DFT results

Task: estimate the PBEsol ΔSCF on r2SCAN+rVV10 geometries result for a surface N atom (bonded to 2 Si, and to Si of the adsorbate; 1.4 Å below the adsorbate-free surface's top heavy atom) beside the adsorbed product of the step N-H* + N-Si(SiCl3)Cl2* → (N)2Si(SiCl3)Cl* + HCl (earlier: Si2Cl6 binds at N-H and loses Cl as HCl; SiCl3 = trichlorosilyl) on (0001) face of beta-Si3N4 bearing 6.0 NH2 and 6.0 NH species per square nanometre (0.67 nm⁻² coverage) (remark: its lab check passed, but had no case like this; the product may have lower forms).
Answer: N 1s core-level binding energy (CLBE, from the surface's pre-adsorption vacuum level, aligned to one measured peak) 401.17 eV and binding energy offset of the nitrogen 1s photoemission peak from the substrate's own peak 0.62 eV

Q: What does r2SCAN ΔSCF on r2SCAN+rVV10 geometries give for an N atom (in C8H25N4Zr; bonded to H, 2 C and Zr; donating an H bond to O) of reacted Zr(NMe2)4 (turned into C8H25N4Zr (with H from the slab, on O)) on silanol-terminated α-quartz SiO2(0001) slab (geminal SiOH: 9.7 nm⁻²) (0.70 nm⁻² coverage) (remark: its lab check passed, but had no case like this; other products may be lower)?
A: The N 1s core-level binding energy (CLBE, from the surface's pre-adsorption vacuum level, aligned to one measured peak) is 405.19 eV.